DFT results

## ZrMoO4 in I41/amd
r2SCAN+U results
resultant moment per magnetic site with spin orientations relaxed: 2.00 μB

## Ba2Ru2O7 in Ima2
r2SCAN results
resultant moment per magnetic site with spin orientations relaxed: 0.00 μB

## Ag2FeSbC2O4F12 in Cm
r2SCAN+rVV10 results
resultant moment per magnetic site with spin orientations relaxed: 5.00 μB

## Cu3FeGaRh3O9 in P3m1
r2SCAN+U+rVV10 results
resultant moment per magnetic site with spin orientations relaxed: 0.00 μB